Calculations on Sc<sub>4</sub>FeGa<sub>12</sub> (Im-3m, no. 229) with r²SCAN yield a net magnetization of 0.10 μB/atom.
Calculations on Cu<sub>2</sub>CdB<sub>2</sub>O<sub>6</sub> (P2<sub>1</sub>/c, no. 14) with r²SCAN yield a net magnetization of 0.00 μB/atom.